| formula | space group | functional | calculated least direct gap [eV] |
|---|---|---|---|
| La4AsO4I | Cmmm | HSE06 hybrid DFT | 2.45 |